Compound, Space group, Functional, Result
Zr₂Mn₃Ge, "R3̄m, no. 166", r2SCAN, density 7.04 g/cm³; energy above competing phases 98 meV/atom; cohesive energy 4.50 eV/atom; states at Fermi level 0.74 per eV per atom
Ba2La2Bi3, I213, r2SCAN+rVV10, density 7.45 g/cm³; energy above competing phases 50 meV/atom; cohesive energy 4.10 eV/atom; states at Fermi level 0.47 per eV per atom
Ac₂Si₂S₇, "P1̄, no. 2", r2SCAN, density 4.31 g/cm³; energy above competing phases 58 meV/atom; cohesive energy 4.95 eV/atom
CmHf₁₆V(CN₂)₉N₁₈, "P3, no. 143", r2SCAN, density 7.98 g/cm³; energy above competing phases 14 meV/atom; cohesive energy 6.82 eV/atom
ZrTa₃C₃As₂, "P2/m, no. 10", r2SCAN, density 9.98 g/cm³; energy above competing phases 136 meV/atom; cohesive energy 7.10 eV/atom; states at Fermi level 0.29 per eV per atom
Ca2PN3, Cmce, r2SCAN, density 3.38 g/cm³; energy above competing phases -228 meV/atom; cohesive energy 4.98 eV/atom
Ba₄CaGa₂Bi, "I4/mcm, no. 140", r2SCAN, density 4.88 g/cm³; energy above competing phases 19 meV/atom; cohesive energy 2.90 eV/atom; states at Fermi level 0.38 per eV per atom
Ti7MoN8, Immm, r2SCAN, density 5.90 g/cm³; energy above competing phases 27 meV/atom; cohesive energy 6.54 eV/atom; states at Fermi level 0.39 per eV per atom